Computed values

compound	space group	system	method	remark	result
zinc-blende Si<sub>0.5</sub>Ge<sub>0.5</sub>	-	-0.8% (001) biaxial strain	GFN1-xTB (tight binding)	-	energy relative to the unstrained cell 1.084 meV/atom; mean in-plane stress, positive in tension -0.948 GPa
Bi<sub>2</sub>Sb (bismuth antimonide)	C2/m	+2% uniaxial deformation along [001], cell otherwise fixed	PBEsol	-	energy relative to the unstrained cell 2.609 meV/atom; uniaxial stress, positive in tension 1.232 GPa
WZrS3Se	P3m1	-2.4% biaxial strain in the (0001) plane	r2SCAN+D3(BJ)	-	energy relative to the unstrained cell 18.13 meV/atom; mean in-plane stress, positive in tension -6.037 GPa
moly disulfide (MoS<sub>2</sub>)	-	two-dimensional structure, uniaxial Δa/a<sub>0</sub> = +3% at fixed transverse dimensions, with a the shortest lattice vector	REBO (force field)	-	energy relative to the unstrained cell 12.15 meV/atom; uniaxial stress, positive in tension 4.403 N/m
In<sub>3</sub>Ga<sub>2</sub>Al<sub>2</sub>P<sub>7</sub> (indium gallium aluminum phosphide)	R3m	-1.2% (10-10) biaxial strain	PET-OMat-S (machine-learned potential)	-	energy relative to the unstrained cell 2.969 meV/atom; mean in-plane stress, positive in tension -1.714 GPa
TaVP<sub>2</sub> (tantalum vanadium phosphide)	C2	-0.5% (001) biaxial strain	PBEsol	-	energy relative to the unstrained cell 1.106 meV/atom; mean in-plane stress, positive in tension -2.377 GPa
ordered Si<sub>1.5</sub>Ge<sub>0.5</sub>C	Cc	-2.4% (001) biaxial strain	CHGNet 0.3.0 (machine-learned potential)	-	energy relative to the unstrained cell 13.63 meV/atom; mean in-plane stress, positive in tension -6.945 GPa
ordered In<sub>0.5</sub>Ga<sub>0.5</sub>Te	I222	-1.5% (001) biaxial strain	PET-MAD-S 1.6 (machine-learned potential)	-	energy relative to the unstrained cell 2.101 meV/atom; mean in-plane stress, positive in tension -0.736 GPa
In<sub>2</sub>GaAlO<sub>6</sub> (indium gallium aluminum oxide)	Cm	+0.5% (100) biaxial strain	MACE-MPA-0+D3(BJ) (machine-learned potential)	-	energy relative to the unstrained cell 0.349 meV/atom; mean in-plane stress, positive in tension 0.936 GPa
ordered Mg<sub>0.5</sub>Zn<sub>0.5</sub>O	P3m1	+0.8% (0001) biaxial strain	PBE	-	energy relative to the unstrained cell 1.019 meV/atom; mean in-plane stress, positive in tension 1.566 GPa
Ge1 Mg2 S4 Zn1	P4mm, No. 99	under +4.5% shear between [100] and [001]	PET-OMAD-S (machine-learned potential)	-	energy relative to the unstrained cell 4.403 meV/atom; shear stress 1.762 GPa
ordered GaAs<sub>0.5</sub>Sb<sub>0.5</sub>	P3m1	+1% (0001) biaxial strain	PBE+D3(BJ)	-	energy relative to the unstrained cell 1.941 meV/atom; mean in-plane stress, positive in tension 1.282 GPa
Ba<sub>2</sub>SrTi<sub>3</sub>O<sub>9</sub> (barium strontium titanium oxide)	Cmmm	+2% (001) biaxial strain	rigid-ion Morse (force field)	-	energy relative to the unstrained cell 6.505 meV/atom; mean in-plane stress, positive in tension 4.040 GPa
sinoite (disilicon dinitride oxide)	-	-1.5% (001) biaxial strain	PBEsol	-	energy relative to the unstrained cell 5.553 meV/atom; mean in-plane stress, positive in tension -4.562 GPa
PbCd<sub>2</sub>F<sub>6</sub> (lead cadmium fluoride)	I4/mmm	+3% biaxial strain in (001), no Poisson relaxation	PBE	doubtful	energy relative to the unstrained cell 13.61 meV/atom
SnGe3Si2N8	Pm	-1% uniaxial strain along [100]	PBEsol	-	energy relative to the unstrained cell 0.721 meV/atom; uniaxial stress, positive in tension -1.742 GPa